orthorhombic GeSi11 [Pmm2] by GLLB-SC -> hole mass (harmonic mean over directions) 0.226 m_e
trigonal Ge2As2Te5 [P-3m1], (0001) in-plane biaxial strain of -1.6% by rev-vdW-DF2 (remark: doubtful: the gap is so narrow that the bands may be inverted) -> hole mass (harmonic mean over directions) 0.121 m_e
Al2AsSb [P-4m2], -1% uniaxial strain along [100] by rVV10 -> hole mass (harmonic mean over directions) 0.183 m_e
trigonal Lu2YSc3O9 [P3m1] by GGA-PBEsol -> hole mass (harmonic mean over directions) 0.927 m_e
TiO2 [Fd-3m] by PBE+U (remark: doubtful) -> hole mass (harmonic mean over directions) 1.441 m_e [measured: TiO2 (anatase, I41/amd): hole mass = 0.8 m_e (298 K)]
Cs2ZrI6 [Fm-3m] by GGA-PBEsol (remark: doubtful) -> hole mass (harmonic mean over directions) 0.790 m_e
trigonal ordered Ga0.5Al0.5N [P3m1], (0001) in-plane biaxial strain of -1% by GGA-PBE -> hole mass (harmonic mean over directions) 0.673 m_e, energy relative to the unstrained cell 3.127 meV/atom, mean in-plane stress, positive in tension -4.411 GPa
monoclinic ordered Li2Si0.5Ge0.5O3 [Cm], ε_[001] = -2.4%, uniaxial by GLLB-SC (remark: doubtful: the differences between the cells may be largely numerical noise or rounding) -> hole mass (harmonic mean over directions) 2.723 m_e
trigonal Ge2In2O5 [P-3m1] by r²SCAN+rVV10 -> hole mass (harmonic mean over directions) 1.180 m_e
tetragonal Ba2SrTi3O9 [P4mm], (001) in-plane biaxial strain of -2.4% by revPBE -> hole mass (harmonic mean over directions) 1.553 m_e, energy relative to the unstrained cell 9.886 meV/atom, mean in-plane stress, positive in tension -4.315 GPa
orthorhombic TiGe3O8 [Immm] by GGA-PBE -> hole mass (harmonic mean over directions) 1.549 m_e
B-Nb2O5, ε_[100] = -1%, uniaxial by GGA-PBE -> hole mass (harmonic mean over directions) 3.759 m_e
orthorhombic BeCd2HgTe4 [Pmm2] by LDA -> hole mass (harmonic mean over directions) 0.162 m_e
15R-ZnS, uniaxial ε_[11-20] = -3.6%, ε⊥ = 0 by mBJ -> hole mass (harmonic mean over directions) 0.631 m_e [measured: unstrained ZnS (phase not stated): hole mass = 0.57 m_e (weighted average)]
tetragonal ZnGa2S4 [I-4], keeping the ZnGa2Se4 lattice by GGA-PBEsol (remark: doubtful) -> hole mass (harmonic mean over directions) 0.555 m_e
vacancy-ordered double perovskite Cs2PtCl6, ε_[111] = -0.5%, uniaxial by LDA -> hole mass (harmonic mean over directions) 3.228 m_e
BaAl2TiO6 [P4/mmm] by SCAN -> hole mass (harmonic mean over directions) 1.910 m_e
CsRbGe2Cl6 [Pm], +1.6% uniaxial strain along [100] by revPBE+D3(BJ) (remark: doubtful) -> hole mass (harmonic mean over directions) 2.432 m_e
tetragonal Sr2Mg3As2O2 [I4/mmm] by GGA-PBEsol (remark: doubtful) -> hole mass (harmonic mean over directions) 0.400 m_e
orthorhombic Al2B2N3As [Pmm2] by PBE+D3 (remark: doubtful) -> hole mass (harmonic mean over directions) 1.410 m_e
rhombohedral ordered Cd0.5Zn0.5SiSe3 [R3] by GGA-PBE (remark: doubtful) -> hole mass (harmonic mean over directions) 0.454 m_e
orthorhombic InGaAlP3 [Imm2] by r²SCAN -> hole mass (harmonic mean over directions) 0.265 m_e
monoclinic GeHf5N8 [Pm] by LAK (remark: doubtful) -> hole mass (harmonic mean over directions) 1.784 m_e
rhombohedral YScB2O6 [R-3], (0001) biaxial strain, ε∥ = +3%, ε⊥ = 0 by LDA -> hole mass (harmonic mean over directions) 1.647 m_e, energy relative to the unstrained cell 25.77 meV/atom, mean in-plane stress, positive in tension 12.30 GPa